Calculated properties

tetragonal AlNb2Sc (No. 123) / r²SCAN / principal EFG component V_zz at the Sc site -3.49 ×10²¹ V/m² / EFG asymmetry parameter η at the Sc site 0.00 / magnitude of C_Q(Sc) 18.5 MHz / highest pure quadrupole resonance frequency of scandium 3.97 MHz / principal EFG component V_zz at the Nb site -2.24 ×10²¹ V/m² / EFG asymmetry parameter η at the Nb site 0.95
Mn2VTe4 (C2/m) / r²SCAN / principal EFG component V_zz at the Mn site -0.42 ×10²¹ V/m² / EFG asymmetry parameter η at the Mn site 0.74 / magnitude of C_Q(Mn) 3.31 MHz / highest pure quadrupole resonance frequency of manganese 0.915 MHz / principal EFG component V_zz at the V site 1.26 ×10²¹ V/m² / EFG asymmetry parameter η at the V site 0.55
triclinic C15H9BrN2O (No. 2) / r2SCAN+rVV10 / principal EFG component V_zz at the O site -17.4 ×10²¹ V/m² / EFG asymmetry parameter η at the O site 0.19 / magnitude of C_Q(O) 10.8 MHz / highest pure quadrupole resonance frequency of oxygen 3.21 MHz / principal EFG component V_zz at the Br site 72.8 ×10²¹ V/m² / EFG asymmetry parameter η at the Br site 0.12
MgAg8Ga6 (R-3) / r²SCAN / principal EFG component V_zz at the Mg site -1.12 ×10²¹ V/m² / EFG asymmetry parameter η at the Mg site 0.00 / magnitude of C_Q(Mg) 5.40 MHz / highest pure quadrupole resonance frequency of magnesium 1.62 MHz / principal EFG component V_zz at the Ga site -4.01 ×10²¹ V/m² / EFG asymmetry parameter η at the Ga site 0.02
Ba2FeSe3 (Pnma) / r2SCAN+rVV10 / principal EFG component V_zz at the Fe site -13.2 ×10²¹ V/m² / EFG asymmetry parameter η at the Fe site 0.09
triclinic C18H10CrN2O6 (No. 2) / r2SCAN+rVV10 / principal EFG component V_zz at the Cr site 0.71 ×10²¹ V/m² / EFG asymmetry parameter η at the Cr site 0.86 / magnitude of C_Q(Cr) 2.56 MHz / highest pure quadrupole resonance frequency of chromium 1.43 MHz
monoclinic HfS3Sr (No. 12) / r2SCAN+rVV10 / principal EFG component V_zz at the Sr site -2.51 ×10²¹ V/m² / EFG asymmetry parameter η at the Sr site 0.52 / magnitude of C_Q(Sr) 18.5 MHz / highest pure quadrupole resonance frequency of strontium 3.02 MHz / principal EFG component V_zz at the Hf site -3.69 ×10²¹ V/m² / EFG asymmetry parameter η at the Hf site 0.81
Ta6MnIn (Pm-3) / r²SCAN / principal EFG component V_zz at the Ta site -16.3 ×10²¹ V/m² / EFG asymmetry parameter η at the Ta site 0.64 / magnitude of C_Q(Ta) 1253 MHz / highest pure quadrupole resonance frequency of tantalum 257 MHz / principal EFG component V_zz at the Mn site 0.00 ×10²¹ V/m² / principal EFG component V_zz at the In site 0.00 ×10²¹ V/m²